Calculated properties

Ag2 Hg1 P8 in P2_1/c by r2SCAN => magnetic moment 0.00 μB/atom
KWO3 in Pm-3m by r2SCAN => magnetic moment 0.00 μB/atom
S2 Ta3 in Aem2 by r2SCAN => magnetic moment 0.00 μB/atom
I1 La4 Se4 in I4/m by r2SCAN+rVV10 => magnetic moment 0.00 μB/atom
Ga1 Pt1 Ta1 in Cmcm by r2SCAN => magnetic moment 0.00 μB/atom
Sb1 Sc1 Te1 in P4/nmm by r2SCAN+rVV10 => magnetic moment 0.00 μB/atom
Eu1 In4 Ni1 in Cmcm by r2SCAN => magnetic moment 0.00 μB/atom
Nb1 O1 Te2 Y1 in R-3m by HSE06+D3 => magnetic moment 0.00 μB/atom
Al1 S1 Se2 Y1 in Pnma by r2SCAN+rVV10 => magnetic moment 0.00 μB/atom
antiperovskite Co3SnC by r2SCAN => magnetic moment 0.58 μB/atom
La2 O4 Y1 in Fd-3m by r2SCAN => magnetic moment 0.00 μB/atom
Ir3Ga2S2 in R-3m by r2SCAN+rVV10 => magnetic moment 0.00 μB/atom
Lu3 N4 Zr1 in Pm-3m by r2SCAN => magnetic moment 0.00 μB/atom
Mg1 P2 Sn1 in P-4m2 by r2SCAN => magnetic moment 0.00 μB/atom
F1 Mg3 N3 Ta1 in Pm-3m by PBEsol => magnetic moment 0.00 μB/atom
Er1 Ga3 in Pm-3m by r2SCAN (remark: 4f moments left out) => magnetic moment 0.00 μB/atom